| formula | symmetry | case | functional | remark | result |
|---|---|---|---|---|---|
| monoclinic zirconium titanium tin selenide (ZrTi2SnSe8) | P2 | - | r²SCAN+D3(BJ) | - | average DOS within approximately ±0.4 eV of the Fermi level 0.195 states/eV per atom; ZrSn3Se8–ZrTi3Se8 mixing energy (P2/m endmembers as reference) 28.28 meV atom⁻¹ |
| orthorhombic intermetallic AgCu9 | Pmmm | (110) face, 4.2-Å-thick slab | DFT (PBEsol) | - | E_vac − EF 4.86 eV |
| monoclinic ZnYInGeN4 | C2 | - | TPSSh | - | median optical transition energy E_med 6.637 eV |
| triclinic Sn2PbGe2STe4 | P1 | - | DFT (r2SCAN) | doubtful | hole conductivity effective mass (directional harmonic mean) 0.170 m₀ |
| WMo3Se7Te | Pm | neutral Mo vacancy (next to 4 Se and 2 Te), 24-atom cell | HSEsol | - | calculated energy gap between occupied and unoccupied states 0.000 eV |
| tetragonal intermetallic TiRh2Ni | P4/mmm | substitutional Cu on the Ni site (Cu_Ni), sublattice concentration 1/8 | DFT (PBEsol) | - | energy of substitution 0.29 eV |
| rhombohedral CdAl4P4Se | R3m | neutral Al-site vacancy (V_Al) (site 4 of 4), calculated in a cell of 40 atoms | DFT (PBEsol) | - | total spin moment per cell 1 μ_B; largest atomic spin magnetic moment 0.147 μ_B |
| rhombohedral intermetallic Th3Pt4 | R-3 | neutral Pt-site vacancy (V_Pt) (site 3 of 3), calculated in a cell of 28 atoms | DFT (r2SCAN) | - | average displacement of first-nearest-neighbor atoms away from the defect site -0.026 Å; maximum displacement of a host atom from its unrelaxed position 0.222 Å |
| tetragonal intermetallic SrAg5In | I-4m2 | (100) face, 10.8-Å-thick slab | BEEF-vdW | doubtful | average DOS within approximately ±0.2 eV of the Fermi level 0.357 states/eV per atom |
| tetragonal intermetallic Y4Ag3Zn | P4/mmm | (110) face, 12.6-Å-thick slab | HISS | - | average DOS within approximately ±0.2 eV of the Fermi level 0.648 states/eV per atom |
| MnNi2Zn | I4/mmm | (100) surface, 5.6 Å film | hybrid DFT (HSE06) | - | magnetization M 1.33 μB per atom |
| cubic perovskite caesium cadmium fluoride | Pm-3m | substitutional Mg on the Cd site (Mg_Cd), sublattice concentration 1/7 | DD-RSH-CAM | - | calculated largest Eg near the Fermi energy 8.898 eV; calculated energy gap between occupied and unoccupied states 8.898 eV |
| tetragonal intermetallic Mg4IrCu | I422 | substitutional Cd on the Mg site (Cd_Mg), sublattice concentration 1/32 | hybrid DFT (HSE06) | - | average DOS within approximately ±0.4 eV of the Fermi level 0.202 states/eV per atom |
| monoclinic Ag2CdSiSe3Te | Cm | substitutional Ga on the Cd site (Ga_Cd), sublattice concentration 1/4 | hybrid DFT (HSE06) | - | calculated largest Eg near the Fermi energy 0.469 eV; calculated energy gap between occupied and unoccupied states 0.000 eV |
| lime (CaO) | - | substitutional Bi on the Ca site (Bi_Ca), sublattice concentration 1/16 | r²SCAN+D3(BJ)-ATM | - | energy of substitution 7.13 eV |
| trigonal Ti4Mo4C3N5 | P3m1 | substitutional W on the Mo site (W_Mo) (site 2 of 4), doped with 25% tungsten | SG4 | - | average DOS within approximately ±0.4 eV of the Fermi level 0.502 states/eV per atom |